Simulation summary

With PBEsol, we obtain for Au4Cu3Zn in C2/m a N(E) within ~0.4 eV of EF of 0.305 states/eV per atom. Calculations on the point defect Hf(Co) in L12 TaCo3 in Pm-3m (1 in every 24 substituted) with r2SCAN yield a N(E) within ~0.4 eV of EF of 0.795 states/eV per atom. With BEEF-vdW, we obtain for the point defect H(i) (q = 0) in tetragonal Ir2Rh9Pt in P4/mmm (periodic cell with 48 atoms) (remark: doubtful: the result may have an error that comes from the set-up or the analysis) a N(E) within ~0.4 eV of EF of 1.336 states/eV per atom. With BEEF-vdW, we obtain for the point defect Nb(W) (site 1 of 2) in trigonal W2TiMoTe8 in P3m1 (1 in every 6 substituted) a N(E) within ~0.4 eV of EF of 0.387 states/eV per atom. With optPBE-vdW, we obtain for rhombohedral Y3MnAu5 in R-3 a N(E) within ~0.4 eV of EF of 0.632 states/eV per atom, a spin polarization near EF of -11.35 % and a maximum local spin moment of 3.797 μ_B. Calculations on Ti5Ru4Ga in P4/mmm with HSE06 yield a N(E) within ~0.4 eV of EF of 0.343 states/eV per atom. With HSE06, we obtain for the point defect Vac(Y) (q = 0) in cubic YCu3O4 in Pm-3n (periodic cell with 32 atoms) a N(E) within ~0.4 eV of EF of 0.346 states/eV per atom. With PBEsol, we obtain for triclinic Fe2Co3NiPd2 in P-1 a N(E) within ~0.4 eV of EF of 1.113 states/eV per atom, a spin polarization near EF of -59.88 % and a maximum local spin moment of 2.667 μ_B. Calculations on the point defect Zr(Ti) (site 2 of 2) in hexagonal Ti4GaC2Se in P-6m2 (1 in every 16 substituted) with mBEEF yield a N(E) within ~0.4 eV of EF of 0.325 states/eV per atom. Calculations on a neutral Sn vacancy (site 1 of 5) in PdAu3Cu3Sn5 in Cm (36-atom cell) with r2SCAN+SOC (remark: doubtful: a label or description may not fit the structure that was computed) yield a N(E) within ~0.4 eV of EF of 0.403 states/eV per atom. Calculations on the point defect Co(Ni) (site 3 of 3) in orthorhombic Mn2Ni5Ge in Pbam (1 in every 20 substituted) with PBEsol yield a N(E) within ~0.4 eV of EF of 0.617 states/eV per atom, a spin polarization near EF of -4.84 %, a total magnetic moment per cell of 38.26 μ_B and a maximum local spin moment of 3.309 μ_B. Calculations on orthorhombic Ta5WRu6 in Immm with r2SCAN-L yield a N(E) within ~0.4 eV of EF of 0.540 states/eV per atom. With PBEsol, we obtain for the point defect Au(Ag) (next to 8 Ag and 4 Zn) in monoclinic Ag4Zn in C2/m (1 in every 28 substituted) a N(E) within ~0.4 eV of EF of 0.258 states/eV per atom. With HSE12s, we obtain for the point defect H(i) (q = 0) in hexagonal SnMoTe4 in P-6m2 (periodic cell with 24 atoms) a N(E) within ~0.4 eV of EF of 0.308 states/eV per atom. With r2SCAN+D4, we obtain for Zn substituting for Al (3-fold site) in Ga2AlN2As in P3m1 (1 in 6) a N(E) within ~0.4 eV of EF of 0.073 states/eV per atom. With PBEsol, we obtain for orthorhombic LaRh6In5 in Cmmm a N(E) within ~0.4 eV of EF of 0.395 states/eV per atom. With optB88-vdW, we obtain for the point defect W(Mo) (q = 0) (site 2 of 2) in trigonal WTiMo2S8 in P3m1 (periodic cell with 36 atoms) a N(E) within ~0.4 eV of EF of 0.143 states/eV per atom. With LDA, we obtain for W substituting for Hf in HfCo2Ga in P63/mmc (12.5% W) a N(E) within ~0.4 eV of EF of 1.089 states/eV per atom. With BEEF-vdW, we obtain for hexagonal ordered Sr0.5Ca0.5Pd2Sn in P-6m2 a N(E) within ~0.4 eV of EF of 0.500 states/eV per atom. Calculations on Pd2AuSn4 in C2/m with MS-PBEl yield a N(E) within ~0.4 eV of EF of 0.353 states/eV per atom. Calculations on the point defect Au(Ir) (site 3 of 3) in monoclinic RuIr3 in C2/m (1 in every 24 substituted) with LDA yield a N(E) within ~0.4 eV of EF of 0.936 states/eV per atom. Calculations on a neutral Al vacancy in NbRu3Al2 in P4/mmm (24-atom cell) with r2SCAN+SOC yield a N(E) within ~0.4 eV of EF of 0.571 states/eV per atom. With LDA, we obtain for the point defect Pd(Pt) in hexagonal Mg4IrPtAl2 in P-6m2 (1 in every 4 substituted) a N(E) within ~0.4 eV of EF of 0.445 states/eV per atom. With r2SCAN, we obtain for the point defect Sc(Fe) (12-fold site) in ε-Fe5Al8 (1 in every 10 substituted) a N(E) within ~0.4 eV of EF of 0.448 states/eV per atom, a spin polarization near EF of -22.57 %, a total magnetic moment per cell of 17.07 μ_B and a maximum local spin moment of 2.527 μ_B. Calculations on the point defect Ge(Au) in auricupride (AuCu3) (1 in every 8 substituted) with r2SCAN yield a N(E) within ~0.4 eV of EF of 0.288 states/eV per atom. Calculations on a neutral Sn vacancy (next to 1 C) in Sn3Si3CGe5 in Cm (36-atom cell) with r2SCAN-L yield a N(E) within ~0.4 eV of EF of 0.193 states/eV per atom. Calculations on tetragonal Ca2TiRh4As3 in P-4m2 with r2SCAN yield a N(E) within ~0.4 eV of EF of 0.571 states/eV per atom. Calculations on the point defect La(Co) (q = 0) in tetragonal CaLaCo4P4 in P4/mmm (periodic cell with 40 atoms) with r2SCAN+rVV10 yield a N(E) within ~0.4 eV of EF of 0.503 states/eV per atom, a spin polarization near EF of 9.12 %, a total magnetic moment per cell of 9.677 μ_B and a maximum local spin moment of 1.052 μ_B. Calculations on tetragonal Hf4VC5 in I4/mmm with mTASK yield a N(E) within ~0.4 eV of EF of 0.258 states/eV per atom. With r2SCAN, we obtain for a neutral Ni vacancy (site 3 of 3) in Mn4FeNi5 in C2/m (30-atom cell) a N(E) within ~0.4 eV of EF of 0.625 states/eV per atom, a spin polarization near EF of -53.46 %, a total magnetic moment per cell of 66.93 μ_B and a maximum local spin moment of 3.828 μ_B. Calculations on Nb6Mo2CoNi3Cu4 in Fmm2 with PBEsol yield a N(E) within ~0.4 eV of EF of 0.977 states/eV per atom, a spin polarization near EF of -0.56 % and a maximum local spin moment of 0.342 μ_B. With OFR2, we obtain for CuNbSe3 in R-3 a N(E) within ~0.4 eV of EF of 0.450 states/eV per atom.